DFT results

r2SCAN meta-GGA predicts that TiMo3Sn2 in P4/mmm has a largest site-resolved magnetic moment of 0.89 Bohr magnetons, a magnetisation μ0M of 0.00 T, a magnitude of the spin polarisation of the Fermi-level density of states of 0.00 % and a lowest energy among non-FM spin configurations, referenced to FM of -19 meV per magnetic atom. r²SCAN+rVV10 gives the rubidium zinc antimonide RbZnSb in P4/nmm, tetragonal a computed energy band gap of 0.00 eV. r2SCAN meta-GGA gives intermetallic FePtGa in P6_3/mmc, hexagonal an atomic volume of 14.3 Å^3/atom. r2SCAN meta-GGA predicts that intermetallic Mn3Cu in Pm-3m, cubic has a shear modulus of 48 GPa and a modulus of elasticity in tension of 122 GPa. r²SCAN+rVV10 predicts that Co2P in Fm-3m has a D_calc of 7.48 g/cm³, a crystal binding energy relative to isolated atoms of 4.97 eV atom⁻¹ and a density of states at the Fermi level of 0.44 per eV per atom. Experiment gives Co2P (C23, Pnma) a density of 7.5 g/cm³. r2SCAN meta-GGA gives Al3C2N in R-3m a heat of formation of -0.53 eV atom⁻¹. r²SCAN+U predicts that the iron oxide Fe11O16 in Pm, monoclinic has a total magnetic moment per atom of 0.89 μB per atom. r2SCAN meta-GGA predicts that intermetallic ScTiPt2 in P-1, triclinic has an atomic volume of 17.1 Å^3/atom.